Calculated properties

formula, system, functional, remark, "lg of the substrate-to-substrate uptake rate ratio, Pt(111) divided by SiO₂, T = 150 °C"
bare Pt(111) surface relative to amorphous SiO₂ with 4.1 OH nm⁻², "initial uptake of tricarbonyl(trimethylenemethane)ruthenium after the inhibitor aniline (100 Pa; a full layer wherever it stays), p_precursor = 10 Pa", transition-state theory on r2SCAN+rVV10 (no better than guessing on published processes), "this method missed its lab check on sticking probabilities; first steps on ideal surfaces, not a film's selectivity; one patch of a glass that a learned potential made; the reference surface relaxed to a lower form; the slab has a lower form; this approach missed its lab check on selectivity", 6.7